Calculated properties

formula  space group  case  method  remark  result
Ga3PAs2  Pmm2  +3% biaxial strain in the (100) plane, other dimensions held  DFT (PBEsol)  doubtful: the gap is so narrow that the bands may be inverted  hole effective mass mh* harmonically averaged over directions 0.056 m₀
ordered PbS0.5Se0.5  -  ultrathin sheet, biaxial in-plane strain ε = +0.5%  vdW-DF-cx  doubtful  hole effective mass mh* harmonically averaged over directions 0.181 m₀
AlGaInN3  Cc  -  DFT (PBE)  -  hole effective mass mh* harmonically averaged over directions 0.443 m₀
GeSc2SeTe3  Imm2  +4.5% biaxial strain in the (100) plane  DFT (PBE)  -  hole effective mass mh* harmonically averaged over directions 0.263 m₀; strain energy per atom 30.30 meV/atom; mean biaxial stress (tension positive) 3.243 GPa
AlScBi2O6  P4/mmm  -  DFT (PBEsol)  -  hole effective mass mh* harmonically averaged over directions 1.563 m₀
aluminium arsenide (AlAs)  -  -  DFT (PBEsol)  -  hole effective mass mh* harmonically averaged over directions 0.232 m₀
rubidium lanthanum tantalate (RbLaTa2O7)  P4/mmm  -  DFT (PBEsol)  doubtful  hole effective mass mh* harmonically averaged over directions 1.231 m₀
RbLiH2  P4/mmm  -  DFT (PBE)  -  hole effective mass mh* harmonically averaged over directions 0.720 m₀; Hill shear modulus 11.94 GPa; aggregate Young's modulus Y (VRH) 28.84 GPa; elastic constant C11 30.55 GPa; elastic constant C12 9.30 GPa
K2VNbO6  Fm-3m  -  DFT (PBEsol)  doubtful  hole effective mass mh* harmonically averaged over directions 1.418 m₀
ordered Sr0.5Ca0.5HfO3  P4/mmm  -  DFT (PBE)  doubtful  hole effective mass mh* harmonically averaged over directions 1.209 m₀
ordered WSe1.75S0.25  Cm  biaxially strained by -1% in the (001) plane  PBE+D3(BJ)  -  hole effective mass mh* harmonically averaged over directions 0.790 m₀; strain energy per atom 1.932 meV/atom; mean biaxial stress (tension positive) -1.537 GPa
TiGeO4  P2_1/c  at the lattice parameters of SnGeO4  DFT (PBE)  -  hole effective mass mh* harmonically averaged over directions 1.990 m₀
CaGeF4  P4/nmm  -  DFT-LDA  doubtful  hole effective mass mh* harmonically averaged over directions 4.445 m₀
ordered BaZr0.5Ti0.5O3  P4/mmm  at 6 GPa  PW91  doubtful  hole effective mass mh* harmonically averaged over directions 1.189 m₀
Sn2LaKO6  P4/mmm  -  DFT (PBE)  doubtful  hole effective mass mh* harmonically averaged over directions 2.000 m₀
ordered In0.25Ga0.625Al0.125N  P3m1  biaxially strained by -0.8% in the (0001) plane  DFT (PBE)  -  hole effective mass mh* harmonically averaged over directions 0.569 m₀; strain energy per atom 1.785 meV/atom; mean biaxial stress (tension positive) -2.771 GPa